Calculated properties

Within r²SCAN+U+rVV10, TlFeBr5 [P-1] is found to have a volume of 35 Å³/atom.
TiCo₂Al₃ intermetallic [P4/mmm] was studied in r2SCAN, where its volume equals 13 Å³/atom.
Sm5Ir2O12 [C2/m] was studied in r2SCAN, where its volume equals 14 Å³/atom.
Within r2SCAN, niobium vanadium silicide (Nb₂VSi₆) [C222] is found to have a volume of 14 Å³/atom.